| Formula | System | Functional | Remark | Result |
|---|---|---|---|---|
| hydroxylated (101) surface of α-cristobalite SiO2, 4.9 OH nm⁻², all single silanols | reaction O-Hf(C5H5)(NMe2)2* + H2O + H2O → O-Hf(C5H5)(NMe2)(OH)* + HNMe2 + H2O (co-reactant's ligand exchange; following O-H* + HfCp(NMe2)3 → O-Hf(C5H5)(NMe2)2* + HNMe2; the grafted Hf is bonded to one O of the surface), 1.63 nm² surface cell | ωB97M-V//r²SCAN+rVV10 | r2SCAN+rVV10 missed its lab check on barriers | transition-state energy relative to the adsorbed state 0.09 eV; apparent barrier referenced to separated reactants -0.47 eV; reverse barrier height with respect to the products in their adsorbed state 1.02 eV; maximum uphill energy along the full pathway through desorption, from any state to any later one 0.99 eV |
| Si(100)-(2×1), with one H on each dimer atom | etch step (*O)2(*SiH)SiH + HCl(g) → (*O)(*SiH)SiHCl + *OH (HCl breaking the Si-O back bond; O inserted in two of its back bonds), 1.18 nm² cell | HSE06-D3(BJ)//r²SCAN+rVV10 | r2SCAN+rVV10 missed its lab check on barriers | intrinsic activation barrier (referenced to the adsorbed reactants) 0.66 eV; ΔE‡ measured from the separated reactants 0.34 eV; reverse activation energy 0.48 eV; overall barrier height (largest energy of any state relative to any preceding state) 0.66 eV |